{"formula": "YCo2NiGa4", "sg": "R-3m, No. 166", "xc": "MACE-MPA-0 (machine-learned potential)", "bulk modulus [GPa]": 104}
{"formula": "C7H6FN3O4S2", "sg": "P1, No. 1", "xc": "r²SCAN+D3(BJ)", "bulk modulus [GPa]": 15}
{"formula": "W3Ti2Si2C7", "sg": "R3m, No. 160", "case": "at p = 6 GPa", "xc": "r²SCAN", "change in volume [%]": -2.620}
{"formula": "FePd5", "sg": "Cmmm", "xc": "PET-OMat-S (machine-learned potential)", "remark": "without LO-TO splitting", "highest zone-center phonon frequency [cm⁻¹]": 208}
{"formula": "LaBr3", "sg": "R-3, No. 148", "case": "using the YBr3 cell parameters", "xc": "LDA", "elastic constant C13 [GPa]": 4.36, "elastic constant C33 [GPa]": 16.54, "elastic constant C44 [GPa]": 4.50, "Poisson's ratio (Hill average)": 0.376}
{"formula": "CaZn3O4", "sg": "Cm, No. 8", "xc": "HSE06@PBE", "calculated band gap [eV]": 3.0}
{"formula": "MgInCl5", "sg": "Immm, No. 71", "xc": "MS0", "formation energy [eV per atom]": -1.4}
{"formula": "HfInSn", "sg": "Cmcm", "xc": "PBEsol", "formation energy [eV per atom]": -0.3}
{"formula": "Ag2HgSiS2Se2", "sg": "C2, No. 5", "xc": "PET-MAD-S 1.6 (machine-learned potential)", "shear modulus (Hill average) [GPa]": 13.05, "Young's modulus (Hill average) [GPa]": 35.80, "Poisson's ratio (Hill average)": 0.372, "longitudinal speed of sound in a polycrystal [km/s]": 3.327, "transverse speed of sound in a polycrystal [km/s]": 1.503, "elastic Debye temperature [K]": 175.0}
{"formula": "CH7N7O4", "sg": "Pc, No. 7", "case": "(001)-plane biaxial strain: -1%", "xc": "LDA", "remark": "doubtful", "mean electron effective mass [electron masses]": 6.87}
{"formula": "MnFeCo2Pt4", "sg": "Pmm2, No. 25", "xc": "SevenNet-0 (machine-learned potential)", "bulk modulus [GPa]": 151}
{"formula": "TiFeSe2F2", "sg": "Pm", "xc": "HSE06", "remark": "doubtful", "calculated band gap [eV]": 0.7}
{"formula": "AgCrTe2", "sg": "Cm, No. 8", "xc": "N12", "remark": "not the ground state; doubtful: it includes the strain energy of another functional's geometry", "formation energy [eV per atom]": 0.0}
{"formula": "ScAuGa", "sg": "P-6m2, No. 187", "xc": "PET-OMAD-S (machine-learned potential)", "volume [Å³ per atom]": 18}
{"formula": "Ni5Al6", "sg": "Immm, No. 71", "case": "(001)-plane biaxial strain: +1%", "xc": "MVS", "density of states within about 0.4 eV of the Fermi level [states/eV per atom]": 0.394}
{"formula": "C9H14Cl6N2O4", "sg": "P21", "xc": "rVV10", "mean electron effective mass [electron masses]": 2.70}
{"formula": "Sr4Ag3Sn", "sg": "Pmm2, No. 25", "case": "(001)-plane biaxial strain: +3%", "xc": "CHGNet 0.3.0 (machine-learned potential)", "volume [Å³ per atom]": 34}
{"formula": "Ge2Sb2Se5", "sg": "Cm", "case": "+1.5% uniaxial strain along [100]", "xc": "GW (G0W0@HSE06)", "calculated band gap [eV]": 0.3}
{"formula": "Lu2NO", "sg": "P4/mmm, No. 123", "xc": "r²SCAN", "density [g/cm³]": 12.11, "mean distance to the nearest neighbour [Å]": 2.348}
{"formula": "Y7In2Se3", "sg": "C2/m, No. 12", "case": "(001)-plane biaxial strain: +3%", "xc": "PBEsol", "calculated band gap [eV]": 0.0}
{"formula": "Sr2MgSn3", "sg": "Cm, No. 8", "xc": "PET-OMat-S (machine-learned potential)", "shear modulus (Hill average) [GPa]": 15.59, "Young's modulus (Hill average) [GPa]": 40.55, "Poisson's ratio (Hill average)": 0.300, "longitudinal speed of sound in a polycrystal [km/s]": 3.305, "transverse speed of sound in a polycrystal [km/s]": 1.766, "elastic Debye temperature [K]": 187.5}
{"formula": "TiNiPtAl", "sg": "F-43m, No. 216", "xc": "RPA@r²SCAN", "formation energy [eV per atom]": -0.8}
{"formula": "Hg3HfSe2Br6", "sg": "P21/c", "xc": "AM05", "calculated smallest direct gap [eV]": 2.081}
{"formula": "HgMgSeTe", "sg": "R3m, No. 160", "xc": "LDA", "lowest optical phonon at the zone centre (negative if imaginary) [cm⁻¹]": 24.74}